DFT results

Crystal	Space group	System	Functional	Remark	Result
Nd<sub>3</sub>CuGeS<sub>7</sub>	P6<sub>3</sub>	(10-10) slab, outermost layer S, subsurface S and Nd	DFT (r2SCAN)	4f levels left out	direction-averaged surface stress (tensile positive) 0.9 N/m
NbSbO<sub>4</sub>	Pna2<sub>1</sub>	Te incorporated on the Sb sublattice (TeSb)	r2SCAN with HSE06 band edges	-	(+/−) transition level above the valence band 2.67 eV; (+/−) transition level below the conduction band 1.06 eV